{"formula": "Cr₃W₃Os₂S₈", "sg": "P1", "xc": "HISS", "remark": "doubtful: the cell isn't fully relaxed", "cell volume per atom [Å3/atom]": 15.2}
{"formula": "CdZn₄S₃Te₂", "sg": "Imm2", "xc": "MACE-MPA-0+D3(BJ) (machine-learned potential)", "cell volume per atom [Å3/atom]": 23.8}